Simulation summary

Compound, Space group, Case, Method, Calculated band gap [eV], experiment
HgF2, Fm-3m, -, r²SCAN+rVV10, 1.44, -
GeSi, P21, -, hybrid DFT (HSE06), 0.99, "Si0.5Ge0.5 (alloy, amorphous): optical gap = 1.45 eV (film, hydrogenated a-Si,Ge:H, about 50 at.% Ge, glow discharge, Tauc plot)"
Ca2RuCl6, "C2/m, no. 12", -, G0W0 with spin-orbit coupling, 3.90, -
K2VSbSe2S3, "Pnma, no. 62", -, an optimally tuned hybrid with spin-orbit coupling, 2.93, -
AuIn15Mo8O48, Cm, -, r²SCANh, 2.15, -
LuAlO3, "Ia-3, no. 206", -, DFT (r2SCAN), 5.00, -
Ga3Te2S, "Cm, no. 8", -, hybrid DFT (HSE06), 1.40, -
HfMnGe, "Pnma, no. 62", -, DFT (r2SCAN), 0.00, -
Sn2GeO6, "P2_1/c, no. 14", -, hybrid DFT (HSE06), 3.27, -
Mg3Rh2Pd2Bi, P4/nmm, -, DFT (r2SCAN), 0.00, -
AlAs, "P4_2/mnm, no. 136", -, hybrid DFT (HSE06), 2.06, "AlAs (cubic, F-43m): band gap = 2.16 eV (indirect)"
Ca2Pd6Si, "R-3m, no. 166", -, DFT (r2SCAN), 0.00, -
NaTa7Sn2C6, "R3m, no. 160", -, DFT (r2SCAN), 0.00, -
Sc2Ru3Si, "R-3m, no. 166", -, DFT (r2SCAN), 0.00, -
Ac3Sb2N, "Pnma, no. 62", start: r²SCAN, GW (G₀W₀@r²SCAN), 0.67, -
ZnAl2SnAs4, "I-4, no. 82", -, G0W0 with spin-orbit coupling, 1.62, -
langasite-type Sr3Ga2Ge4O14, -, -, hybrid DFT (HSE06), 4.53, -
(H3O)2(NO2)(NO3)3, P21, -, hybrid DFT (HSE06), 4.88, -
ordered SrHf0.5Zr0.5O3, "P2_1/c, no. 14", -, G0W0 with spin-orbit coupling, 6.19, -
SrZnPbAs2, "R-3m, no. 166", -, rev-vdW-DF2, 0.00, -
ullmannite-type BiIrS, -, -, hybrid DFT (HSE06), 1.41, -
Na2Al2O(BO3)2, "P-31c, no. 163", -, DFT (r2SCAN), 5.03, -
LiAgCl2, R-3m, -, hybrid DFT (HSE06), 4.08, -
BaLaHOF2, "P2_1/m, no. 11", -, hybrid DFT (HSE06), 5.28, -